Computed values

A neutral Fe vacancy (VFe) in tetragonal Ta4FePt (P4/mcc) (supercell of 24 atoms) was studied in DFT-r2SCAN, where its near-Fermi-level density of states (DOS, window half-width ≈ 0.4 eV) equals 0.934 states/eV per atom. hexagonal BaIrGa2 (P6_3/mmc) was studied in r2SCAN+rVV10, where its near-Fermi-level density of states (DOS, window half-width ≈ 0.4 eV) equals 0.642 states/eV per atom. A neutral Pt antisite on the Al site (PtAl) (next to 5 Al, 4 Ni and 4 Pt) in tetragonal Co2PtNi2Al5 (P4mm) (supercell of 40 atoms) was studied in DFT-PBEsol, where its near-Fermi-level density of states (DOS, window half-width ≈ 0.4 eV) equals 0.490 states/eV per atom. Within rVV10, monoclinic NbMo4SSe9 (Cm) is found to have a near-Fermi-level density of states (DOS, window half-width ≈ 0.4 eV) of 0.398 states/eV per atom. A Nb substitutional on W (Nb(W)) (next to 8 V) in trigonal V5W4 (P-3m1) (1 in every 16 substituted) was studied in DFT-r2SCAN, where its near-Fermi-level density of states (DOS, window half-width ≈ 0.4 eV) equals 1.001 states/eV per atom. A neutral Ni interstitial (Ni(i)) in trigonal Hf6NiSe2 (P31m) (supercell of 27 atoms) was studied in DFT-HSE06, where its near-Fermi-level density of states (DOS, window half-width ≈ 0.4 eV) equals 0.490 states/eV per atom. monoclinic ordered Hf0.875Ti0.125C (C2/m) was studied in MS-B86bl, where its near-Fermi-level density of states (DOS, window half-width ≈ 0.4 eV) equals 0.140 states/eV per atom. Sb substituting for Pt in TiSnPt2Se8 (P-1) (1 in 4) was studied in DFT-HSE06, where its near-Fermi-level density of states (DOS, window half-width ≈ 0.4 eV) equals 0.179 states/eV per atom.